Computed values

- LaSbO2Cl2 [Cm, monoclinic]: r²SCAN volume 19.9 Å³ per atom
- CsB6 [Pm-3m, cubic]: r²SCAN density 4.00 g/cm³, energy above competing phases 132 meV/atom, cohesive energy 5.27 eV/atom, states at Fermi level 0.23 per eV per atom
- NbBe2B2 [I4/mmm, tetragonal], compare: mixture: PBE against the same mixture energy in PBE above the mixture of its competing phases 14 meV per atom
- InTeI [P63mc, hexagonal]: r2SCAN+rVV10, averaged at 300 K mean hole mass 1.67 mₑ
- TlBaInF6 [F-43m]: HSE magnetic moment 0.00 μB per atom
- Tl3VO4 [P-3, trigonal]: r2SCAN+rVV10 density 7.67 g/cm³, energy above competing phases -29 meV/atom, cohesive energy 4.61 eV/atom
- Tl3VSe4 [I-43m]: r2SCAN+rVV10 change of the mean refractive index with pressure 79.08 10⁻³ per GPa, largest stress-optic coefficient 50.7 per TPa, largest acousto-optic figure of merit for longitudinal sound 362.7 10⁻¹⁵ s³/kg, largest Brillouin figure n⁷p²/ρv 3935.4 10⁻⁹ m² s/kg
- Na2CdSnO4 [Pmn21]: r2SCAN+rVV10 density 4.55 g/cm³, energy above competing phases 174 meV/atom, cohesive energy 3.95 eV/atom
- Ba2CaF6 [I4/mmm, tetragonal]: r²SCAN static dielectric constant 9.3
- Ba3ZrO5 [C2/c, monoclinic]: r²SCAN density 5.94 g/cm³, cohesive energy 6.08 eV/atom
- InHfCl4F [C2/m, monoclinic]: r2SCAN+rVV10 with independent particles and G0W0's gap, at long wavelengths long-wave birefringence by independent particles 0.166, long-wave refractive index by independent particles 1.87
- NaLiZnS2 [I-4m2]: r²SCAN formation energy -1.19 eV per atom